Simulation summary

compound; space group; system; theory; result
NbW2Mo3; Cmm2; +3% biaxial strain in the (010) plane; PET-MAD-S 1.6 (machine-learned potential); "strain energy Es 29.81 meV per atom; ⟨σ∥⟩ (tension positive) 9.470 GPa"
SrZn2Sb2; P-3m1, no. 164; -; GGA-PBEsol; density of states N(E) averaged over approximately EF ± 0.2 eV 0.042 states/eV per atom
TiOF (titanium(III) oxyfluoride); R-3m, no. 166; ε_biax = -0.5% in the (0001) plane; PET-OMat-S (machine-learned potential); atomic volume 11 Å³/atom
NaCuS; P4/nmm, no. 129; in the NaCuSe lattice; HSE06; theoretical smallest direct gap 1.226 eV